Simulation summary

hafnium(IV) silicate [No. 141], -1% isotropic strain within the (001) plane by GLLB-SC → calculated minimum direct band gap 9.134 eV